First-principles data

When CaNpTiO6 in P-31c is calculated with r2SCAN, the formation energy is -3.24 eV/atom. When CsBi2S4 in P-1 is calculated with r2SCAN+rVV10, the formation energy is -0.70 eV/atom. We ran r2SCAN on Ca3Cd2Ga in P-3m1 and found that its formation energy is -0.41 eV/atom. We ran r2SCAN+rVV10 on C8H8N6O3 in P-1 and found that its formation energy is -0.11 eV/atom. We ran r2SCAN on K3Cd2RhO6 in C2/m and found that its formation energy is -1.28 eV/atom. We ran r2SCAN on RaCm2F8 in C2/m and found that its formation energy is -4.23 eV/atom. When RbLiCdO2 in C2/m is calculated with r2SCAN, the formation energy is -1.47 eV/atom. We ran r2SCAN on Na3MgRu2O6 in P-1 and found that its formation energy is -1.71 eV/atom. We ran r2SCAN on BaPd2SnSb in P21/m and found that its formation energy is -0.83 eV/atom. We ran r2SCAN+rVV10 on Ba2MnAu3Sb4 in P-4m2 and found that its formation energy is -0.67 eV/atom. Experimentally, Al2SiO5 (sillimanite, Pnma) has a formation enthalpy of -3.3525 eV/atom (298 K, adjusted within uncertainties for consistency among polymorphs, calorimetry and phase equilibria). We ran r2SCAN on Al2SiO5 in Pm and found that its formation energy is -3.15 eV/atom. When Te17Se12 in P1 is calculated with r2SCAN+rVV10, the formation energy is 0.11 eV/atom.